Calculations on a Zn atom (bonded to 4 O; 3.29 Å from the defect) at an O vacancy (charge +2; the missing O was bonded to 1 In and 3 Zn; nearest metals In at 2.0 Å, Zn at 2.0 Å, Zn at 2.3 Å, Zn at 3.1 Å and Zn at 3.2 Å) in low-density a-InGaZnO4 (ρ = 4.75 g/cm³) with HSE06 on r2SCAN geometries (remark: such values missed their lab check; a learned potential made the glass) yield a quadrupole coupling C_Q of ⁶⁷Zn of -23.6 MHz.